DFT results

DFT-r2SCAN run on Ba4RhAsCl2 in P2/m finished: mean distance from Cl to its 6 nearest neighbours = 3.406 Å